DFT results

According to DFT-HSE06, the V(O)-La(Hf) complex in HfZrO₄ (space group Pc) (polar orthorhombic phase, Hf and Zr in alternate (001) planes, charge -2, spin 1/2, on the O site with 2 Hf and 1 Zr at a mean 2.11 Å, about C1 symmetry, nucleus: Zr with 6 O at 2.05 to 2.38 Å, 5.06 Å from the atom with the most spin) (remark: hardly checked against measurements for such a metal; much of the isotropic part may be the PAW potential's error; the isotropic part is numerically unsure by about 3 MHz; the orbital term is left out, and may be large; the isotropic part lacks core polarization) has a ⁹¹Zr Fermi contact term A_iso of 20.6 MHz.
At the DFT-HSE06 level, the Sc(Zr)-C(O) complex in monoclinic ZrO₂ (space group P2₁/c) (charge +1, spin 1, on the O site with 3 Zr at a mean 2.09 Å, about C1 symmetry, nucleus: Zr with 6 O at 2.04 to 2.33 Å and 1 C at 2.46 Å, 2.46 Å from the atom with the most spin) (remark: the isotropic part is numerically unsure by about 3 MHz; the isotropic part lacks core polarization) shows a ⁹¹Zr Fermi contact term A_iso of -29.0 MHz.
According to DFT-HSE06, the La(Zr)-La(Zr) complex in ZrSiO₄ (space group I4₁/amd) (charge -1, spin 1/2, about Cs symmetry, nucleus: Zr with 8 O at 2.08 to 2.32 Å, 4.53 Å from the atom with the most spin) (remark: the isotropic part is numerically unsure by about 3 MHz; the isotropic part lacks core polarization) has a ⁹¹Zr Fermi contact term A_iso of -2.28 MHz.